Calculated properties

compound, case, method, remark, ΔE‡ relative to the separated reactants [eV], activation energy E_a referenced to the adsorbed state [eV], "shift of the transition-state energy by the inhibitor, inhibited less uninhibited surface, each at its best site [eV]"
amorphous HfO2 with 6.7 OH per nm², "reaction O-H* + Hf(NMe2)4 → O-Hf(NMe2)3* + HNMe2 (Hf(NMe2)4 = tetrakis(dimethylamido)hafnium) at a full inhibitor layer of 1-octanethiol (bound by OctSH + OH* → C8H17S* + H2O; 4.2 per nm²), less one molecule per cell,, 1.19 nm² cell", r2SCAN+rVV10, not checked against measurements; an unconfirmed saddle; one patch of a glass that a learned potential made, 1.00, 1.73, 3.06